As2 Ca3 Mg1 N6 (space group P1, No. 1) by PBEsol+D3(BJ) (remark: doubtful: it includes the strain energy of another functional's geometry) → E_mix (ref. Mg₂AsN₃ and Ca₂AsN₃, both Cmc21) 17.09 meV atom⁻¹
As1 Ca1 Mg1 N3 (space group P2₁, No. 4) by PBEsol+D3(BJ) (remark: doubtful: it includes the strain energy of another functional's geometry) → E_mix (ref. Mg₂AsN₃ and Ca₂AsN₃, both Cmc21) -1.955 meV atom⁻¹